Computed values

Crystal; System; Functional; Shortest C–N bond [Å]; max. C-N bond distance [Å]
gaseous Hdmap; name: 1-dimethylamino-2-propanol; ωB97X-D3(BJ); 1.455; 1.461